Zr5Rh4Cu [P4/mmm, tetragonal]
functional: r2SCAN
volume-normalised absorption cross-section of a small spherical particle in water over 400–700 nm: 20 μm²/μm³
volume-normalised absorption cross-section of a small spherical particle in water over 700–1350 nm: 4.7 μm²/μm³

Ba3Rh4In4 [I-43m]
functional: r2SCAN
volume-normalised absorption cross-section of a small spherical particle in water over 400–700 nm: 22 μm²/μm³
volume-normalised absorption cross-section of a small spherical particle in water over 700–1350 nm: 7.2 μm²/μm³

La2Pd3Ga2 [Cmcm]
functional: r2SCAN
volume-normalised absorption cross-section of a small spherical particle in water over 400–700 nm: 17 μm²/μm³
volume-normalised absorption cross-section of a small spherical particle in water over 700–1350 nm: 5.8 μm²/μm³

BaPdPtGa [R3m, rhombohedral]
functional: r2SCAN
volume-normalised absorption cross-section of a small spherical particle in water over 400–700 nm: 24 μm²/μm³
volume-normalised absorption cross-section of a small spherical particle in water over 700–1350 nm: 5.8 μm²/μm³

MgRh3Al2 [P4/mmm, tetragonal]
functional: r2SCAN
volume-normalised absorption cross-section of a small spherical particle in water over 400–700 nm: 19 μm²/μm³
volume-normalised absorption cross-section of a small spherical particle in water over 700–1350 nm: 6.6 μm²/μm³

LaMg2PtAu [I4mm, tetragonal]
functional: r2SCAN
volume-normalised absorption cross-section of a small spherical particle in water over 400–700 nm: 28 μm²/μm³
volume-normalised absorption cross-section of a small spherical particle in water over 700–1350 nm: 5.2 μm²/μm³

GdPd2In [Fm-3m]
functional: r2SCAN
volume-normalised absorption cross-section of a small spherical particle in water over 400–700 nm: 30 μm²/μm³
volume-normalised absorption cross-section of a small spherical particle in water over 700–1350 nm: 3.9 μm²/μm³

LaPdPtIn [P-3m1, trigonal]
functional: r2SCAN
volume-normalised absorption cross-section of a small spherical particle in water over 400–700 nm: 23 μm²/μm³
volume-normalised absorption cross-section of a small spherical particle in water over 700–1350 nm: 5.9 μm²/μm³

Ca6PtP2 [P-62m, hexagonal]
functional: r2SCAN+rVV10
volume-normalised absorption cross-section of a small spherical particle in water over 400–700 nm: 15 μm²/μm³
volume-normalised absorption cross-section of a small spherical particle in water over 700–1350 nm: 6.6 μm²/μm³

Mn5Ge [Cmmm, orthorhombic]
functional: r2SCAN
volume-normalised absorption cross-section of a small spherical particle in water over 400–700 nm: 15 μm²/μm³
volume-normalised absorption cross-section of a small spherical particle in water over 700–1350 nm: 6.0 μm²/μm³

La3Si3Cl2 [C2/m]
functional: r2SCAN+rVV10
volume-normalised absorption cross-section of a small spherical particle in water over 400–700 nm: 14 μm²/μm³
volume-normalised absorption cross-section of a small spherical particle in water over 700–1350 nm: 6.4 μm²/μm³

CrFe2Ni9 [P4/mmm, tetragonal]
functional: r2SCAN
volume-normalised absorption cross-section of a small spherical particle in water over 400–700 nm: 11 μm²/μm³
volume-normalised absorption cross-section of a small spherical particle in water over 700–1350 nm: 3.3 μm²/μm³

MgSn [Pmmn]
functional: r2SCAN
volume-normalised absorption cross-section of a small spherical particle in water over 400–700 nm: 6.8 μm²/μm³
volume-normalised absorption cross-section of a small spherical particle in water over 700–1350 nm: 2.6 μm²/μm³

Y2Ir5P2 [P4/mmm]
functional: r2SCAN
volume-normalised absorption cross-section of a small spherical particle in water over 400–700 nm: 11 μm²/μm³
volume-normalised absorption cross-section of a small spherical particle in water over 700–1350 nm: 3.4 μm²/μm³

Sr2IrP [P2_1/m, monoclinic]
functional: r2SCAN+rVV10
volume-normalised absorption cross-section of a small spherical particle in water over 400–700 nm: 15 μm²/μm³
volume-normalised absorption cross-section of a small spherical particle in water over 700–1350 nm: 5.6 μm²/μm³

Sc6SiBi2 [P-62m, hexagonal]
functional: r2SCAN
volume-normalised absorption cross-section of a small spherical particle in water over 400–700 nm: 14 μm²/μm³
volume-normalised absorption cross-section of a small spherical particle in water over 700–1350 nm: 5.3 μm²/μm³

Ca3Ag3In8 [Immm, orthorhombic]
functional: r2SCAN
volume-normalised absorption cross-section of a small spherical particle in water over 400–700 nm: 12 μm²/μm³
volume-normalised absorption cross-section of a small spherical particle in water over 700–1350 nm: 3.8 μm²/μm³

La2Pd2Cu [C2/m]
functional: r2SCAN
volume-normalised absorption cross-section of a small spherical particle in water over 400–700 nm: 19 μm²/μm³
volume-normalised absorption cross-section of a small spherical particle in water over 700–1350 nm: 6.1 μm²/μm³

VRhAl2 [P4/mmm]
functional: r2SCAN
volume-normalised absorption cross-section of a small spherical particle in water over 400–700 nm: 14 μm²/μm³
volume-normalised absorption cross-section of a small spherical particle in water over 700–1350 nm: 3.2 μm²/μm³

CaLa2Au [Cmcm, orthorhombic]
functional: r2SCAN
volume-normalised absorption cross-section of a small spherical particle in water over 400–700 nm: 27 μm²/μm³
volume-normalised absorption cross-section of a small spherical particle in water over 700–1350 nm: 5.0 μm²/μm³

LaPdPtSi2 [P4/nmm, tetragonal]
functional: r2SCAN
volume-normalised absorption cross-section of a small spherical particle in water over 400–700 nm: 21 μm²/μm³
volume-normalised absorption cross-section of a small spherical particle in water over 700–1350 nm: 7.4 μm²/μm³

NbW2Cr [F-43m, cubic]
functional: r2SCAN
volume-normalised absorption cross-section of a small spherical particle in water over 400–700 nm: 9.8 μm²/μm³
volume-normalised absorption cross-section of a small spherical particle in water over 700–1350 nm: 4.2 μm²/μm³

Hf2CoIr [P4/mmm, tetragonal]
functional: r2SCAN
volume-normalised absorption cross-section of a small spherical particle in water over 400–700 nm: 12 μm²/μm³
volume-normalised absorption cross-section of a small spherical particle in water over 700–1350 nm: 6.6 μm²/μm³

Er2RuIn [P4/mmm, tetragonal]
functional: r2SCAN
volume-normalised absorption cross-section of a small spherical particle in water over 400–700 nm: 14 μm²/μm³
volume-normalised absorption cross-section of a small spherical particle in water over 700–1350 nm: 5.7 μm²/μm³

LaPd2Ag3 [P6/mmm, hexagonal]
functional: r2SCAN
volume-normalised absorption cross-section of a small spherical particle in water over 400–700 nm: 22 μm²/μm³
volume-normalised absorption cross-section of a small spherical particle in water over 700–1350 nm: 5.0 μm²/μm³

CaYGa [P6_3/mmc, hexagonal]
functional: r2SCAN
volume-normalised absorption cross-section of a small spherical particle in water over 400–700 nm: 19 μm²/μm³
volume-normalised absorption cross-section of a small spherical particle in water over 700–1350 nm: 4.0 μm²/μm³

Sc4MgCo3 [P4/mmm, tetragonal]
functional: r2SCAN
volume-normalised absorption cross-section of a small spherical particle in water over 400–700 nm: 14 μm²/μm³
volume-normalised absorption cross-section of a small spherical particle in water over 700–1350 nm: 6.7 μm²/μm³

Sr3Ni4Ge4 [I-43m, cubic]
functional: r2SCAN
volume-normalised absorption cross-section of a small spherical particle in water over 400–700 nm: 21 μm²/μm³
volume-normalised absorption cross-section of a small spherical particle in water over 700–1350 nm: 5.3 μm²/μm³

SrRh2SiP [I4mm]
functional: r2SCAN
volume-normalised absorption cross-section of a small spherical particle in water over 400–700 nm: 19 μm²/μm³
volume-normalised absorption cross-section of a small spherical particle in water over 700–1350 nm: 6.5 μm²/μm³

V4SiC2S [P-6m2]
functional: r2SCAN
volume-normalised absorption cross-section of a small spherical particle in water over 400–700 nm: 16 μm²/μm³
volume-normalised absorption cross-section of a small spherical particle in water over 700–1350 nm: 4.8 μm²/μm³

bixbyite-type U2N3
functional: r2SCAN
volume-normalised absorption cross-section of a small spherical particle in water over 400–700 nm: 4.8 μm²/μm³
volume-normalised absorption cross-section of a small spherical particle in water over 700–1350 nm: 6.5 μm²/μm³

Th3Ni5 [P-62m, hexagonal]
functional: r2SCAN
volume-normalised absorption cross-section of a small spherical particle in water over 400–700 nm: 12 μm²/μm³
volume-normalised absorption cross-section of a small spherical particle in water over 700–1350 nm: 5.0 μm²/μm³